Computed values

1. CdTiPAs (R3m, no. 160), +2% biaxial strain in the (0001) plane: PBEsol (remark: without LO-TO splitting) ω_max(Γ) 422 cm⁻¹